First-principles data

* actinium oxybromide(100) surface (space group P4/nmm, No. 129), 10.7 Å film: TASK IP 5.44 eV
* Al2GaPAs2(010) surface (space group Imm2, No. 44), 5.9 Å film: PBEsol IP 5.34 eV
* GeSi4 (space group I41/amd), (001) surface, 13.7 Å film, hydrogen-capped: r2SCAN IP 4.97 eV
* Ni2PtF8(110) surface (space group C2/m, No. 12), 10.8 Å film: r2SCAN+rVV10 (remark: not the ground state) IP 6.92 eV
* Cs2SiH6(110) surface (space group Fm-3m, No. 225), 8.9 Å film: r2SCAN IP 4.45 eV
* magnesium tungstate (space group C2/c, No. 15), two-dimensional structure, 2 layers: vdW-DF-cx IP 8.28 eV
* PbSn2Se2Te(11-20) surface (space group P3m1, No. 156), 8.6 Å film: MS-B86bl IP 4.50 eV
* Pb4SSe3 (space group P21/m), (001) surface, 12.1 Å film: r2SCAN IP 4.59 eV
* ordered Ga0.75Al0.25As0.75Sb0.25(11-20) surface (space group R3m, No. 160), 10.2 Å film: PBEsol IP 4.86 eV
* Ba2Cu2HfS5(010) surface (space group C2/m, No. 12), 3.9 Å film: HSE06 IP 5.37 eV
* Ba2HgO2Br2(010) surface (space group C2/m, No. 12), 4.2 Å film: r2SCAN IP 6.12 eV
* ordered GaAs0.5Sb0.5(100) surface (space group P21, No. 4), 7.6 Å film: BEEF-vdW IP 4.47 eV
* ordered Ga0.5Al0.5As0.5Sb0.5(010) surface (space group Pmc21, No. 26), 7.2 Å film: PBEsol IP 4.62 eV
* TiP2O6F2 (space group P-3m1, No. 164), two-dimensional structure, 1 layer: LDA IP 8.01 eV
* wolframite-type scandium niobate(110) surface (space group P2/c, No. 13), 3.7 Å film: HSE06 IP 8.03 eV
* BiAsSe3 (space group R3m, No. 160), two-dimensional structure, 2 layers: HSE06 IP 5.88 eV
* Ag3Te(0001) surface (space group P63/mmc, No. 194), 4.7 Å film: r2SCAN+SOC IP 4.17 eV
* AgZnVO4, (100) slab, about 8 Å thick: HISS IP 8.45 eV
* CdF2 (space group P42/mnm), (110) surface, 7.2 Å film: WC IP 8.24 eV; vs experimental value: CdF2 (Fm-3m): ionisation energy 11.7 eV (photoemission threshold, UPS)
* NaNpCO5 (space group Pmn21), (100) surface, 12.2 Å film: HSEsol IP 3.83 eV
* ScSeS(100) surface (space group P-1, No. 2), 3.7 Å film: r2SCAN IP 5.40 eV
* HgGaTeI, two-dimensional structure: r2SCAN+rVV10 (remark: doubtful) IP 5.74 eV
* ordered Cd0.5Zn0.5S(110) surface (space group Pmn21, No. 31), 6.8 Å film: r2SCAN+rVV10+SOC IP 6.22 eV
* RbMgAgTe2(100) surface (space group I-4m2, No. 119), 13.4 Å film: SOGGA IP 4.27 eV